## Li₂BeH₄ in Fd3̄m, #227
BSE on r²SCAN results
X-ray linear dichroism (XLD) at the beryllium K edge: 0.000 Mb
BSE depth of the lowest-energy Be K-edge XAS peak below the CBM: 1.4 eV

## BeNF₇ in Cmc2₁, #36
BSE on r²SCAN results
X-ray linear dichroism (XLD) at the beryllium K edge: 14.300 Mb
BSE depth of the lowest-energy Be K-edge XAS peak below the CBM: -3.8 eV